First-principles data

Formula; Space group; Functional; Density of states N(E) averaged over approximately E_F ± 0.4 eV [states/eV per atom]
Rh7W; Fm-3m, No. 225; GGA-PBEsol; 1.046
In3AuTi4; P4/mmm, No. 123; HSE06 hybrid DFT; 0.618